Calculations on Te_Sb in zincblende aluminum antimonide (defects of charge +1, ignoring scattering from mobile carriers) with HSE06 (partly with r2SCAN force constants) + T-matrix and Boltzmann transport (remark: the same calculation in r2SCAN missed its lab check on dopants that give free carriers; the defect's scattering is probably a little low) yield a defect density required to reduce the lattice thermal conductivity by 10% at 300 K of 5.9e+19 cm^-3.